r2SCAN+rVV10 predicts that rhombohedral Sr$_{9}$As$_{4}$S$_{15}$ in R3m has an As–S nearest-neighbor distance of 2.27 Å and a Sr–S nearest-neighbor distance of 2.94 Å.
r²SCAN predicts that orthorhombic ZnYTlS$_{3}$ in Cmcm has a n(Tl 6s) per atom summed over filled states of 1.9, a DOS-weighted average of E − E$_{VBM}$ over occupied Tl 6s states of -4.11 eV, a n(Tl 6p) per atom summed over filled states of 0.8, a n(Y 4d) per atom summed over filled states of 1.8, a n(Zn 3d) per atom summed over filled states of 10 and a DOS-weighted average of E − E$_{VBM}$ over occupied Zn 3d states of -6.50 eV.
r²SCAN predicts that tetragonal Zn$_{9}$PdRh$_{2}$ in P4/mmm has an imaginary part of the interband dielectric function at 3 eV of 9.0 and an imaginary part of the interband dielectric function at 5 eV of 7.9.
r²SCAN gives monoclinic TiHfCa$_{2}$P$_{4}$ in P2/m a Ca 3d PDOS at E$_{F}$ (states/eV/Ca atom) of 0.090, a Hf 5d PDOS at E$_{F}$ (states/eV/Hf atom) of 0.16, a Ti 3d PDOS at E$_{F}$ (states/eV/Ti atom) of 0.33 and a P 3p PDOS at E$_{F}$ (states/eV/P atom) of 0.12.